Simulation summary

Compound	System	Functional	Remark	O 1s core-level shift (CLS) from the mean O binding energy in the pristine film [eV]
glassy InGaZnO$_{4}$	O atom (neighbours Zn at 1.92 Å (which has 4 O), Ga at 1.94 Å (4 O), Zn at 1.96 Å (4 O); 2.64 Å from the defect) at an O vacancy holding one H (charge -1; as H on metal; the missing O was bonded to 2 Ga and 1 Zn; nearest metals Ga at 1.9 Å, Zn at 2.1 Å, Ga at 2.7 Å, Ga at 3.1 Å and Zn at 3.4 Å)	r²SCAN ΔSCF	not checked against measurements; a learned potential made the glass; it may ionize in a larger cell; metals trap two of the electrons, and in HSE06 such forms are almost never as stable as charge +1; without the cell's charged background, about 0.2 eV higher per unit of positive charge	-1.05